Q: What does r²SCAN+rVV10 give for orthorhombic Ag2Cl5Rb3 (space group No. 71)?
A: The V/N is 27.1 Å3/atom.

Task: estimate the DFT-r2SCAN result for orthorhombic HLi2SbSr (space group No. 63).
Answer: V/N 20.1 Å3/atom

Q: What does r²SCAN+U give for tetragonal CoF6LiY (space group No. 102)?
A: The per-atom electron population of the occupied Y(4d) states is 0.9, the DOS-weighted average of E − E_VBM over occupied Y 4d states is -4.31 eV, the per-atom electron population of the occupied Co(3d) states is 7.1, the DOS-weighted average of E − E_VBM over occupied Co 3d states is -2.05 eV, the per-atom electron population of the occupied F(2p) states is 5.7 and the DOS-weighted average of E − E_VBM over occupied F 2p states is -3.66 eV.

Task: estimate the DFT-r2SCAN result for orthorhombic CrO4Pd (space group No. 65).
Answer: ratio of bulk to shear moduli (K/G) 2.54, longitudinal wave speed cL 7.84 km/s, shear-wave speed cs 3.98 km/s, mean sound velocity vm 4.46 km/s, Debye temperature 617 K and minimum phonon thermal conductivity 1.9 W/(m·K)